Calculated properties

At the r²SCAN level, Os2SrP2 (I4/mmm) shows a 1D u_rms(Sr) at 298 K of 0.098 Å, a 1D u_rms(Os) at 298 K of 0.073 Å and a 1D u_rms(P) at 298 K of 0.078 Å.

According to r²SCAN, Mo2HoKO8 (Pbcn) has a 1D u_rms(K) at 298 K of 0.145 Å, a 1D u_rms(Ho) at 298 K of 0.090 Å, a 1D u_rms(Mo) at 298 K of 0.094 Å and a 1D u_rms(O) at 298 K of 0.116 Å.